| Crystal | Symmetry | Case | Functional | Remark | Result |
|---|---|---|---|---|---|
| Y₃MnNi₈ | R3m, #160 | - | r²SCAN | - | net moment 0.5 μB per atom |
| TlSe-type TlInS₂ | I4/mcm, #140 | temperature: 300 | r²SCAN+rVV10 | - | lattice thermal conductivity along c at 300 K by the Boltzmann equation in r2SCAN 2.15 W/(m K) |
| Hg₂ZnTe₃ | I4̄m2, #119 | gap: own, wavelength: 248, period: 100, width: 30, height: 150 | Meep, on r²SCAN with the gap of VASP's r²SCAN | - | wire-grid extinction ratio at 248 nm 31.1 dB; wire-grid transmittance at 248 nm 44 % |
| ZnMn₃O₇ | R3̄, #148 | - | r²SCAN with the gap of HSE06, with independent particles | - | film's extinction coefficient k at 365 nm 0.02; film's refractive index n at 365 nm 2.85 |
| rhombohedral BaTiO₃ | - | - | r²SCAN | - | hydrostatic piezoelectric coefficient 23.5 pC/N; least principal strain coefficient in a field along the polar axis 5.3 pC/N; largest piezoelectric shear coefficient 329.9 pC/N; largest coupling of a shear thickness vibration 78.5 % |
| NaMo₃Tc₃Te₃Se₅ | R3, #146 | - | HSE06 | - | theoretical least direct gap 1.61 eV |
| Gd2CuTiO6 | P21/m | - | r²SCAN | - | bulk modulus 172 GPa |
| PtBr₂ | Pnnm, #58 | - | HSE06 | - | theoretical band gap 2.5 eV |
| Tl4SrPbTi2S8 | P2 | - | r²SCAN+rVV10 | - | energy of formation -1.1 eV per atom |
| CaAu₂Ga₈ | I4/mmm, #139 | - | PBEsol | - | volume 19 Å³ per atom |
| Nb₃Mo₃AlSi | R3, #146 | - | r²SCAN | - | energy of formation -0.4 eV per atom |
| Sc₃Fe | Cmcm, #63 | double counting: fixed, bands: r2scan, kelvin: 600 | r²SCAN+DMFT at 600 K with a fixed double counting | with mostly assumed scattering | paramagnet's power factor at 600 K by DMFT 0.0 μW/(cm K²); paramagnet's electronic thermal conductivity at 600 K by DMFT 12.7 W/(m K) |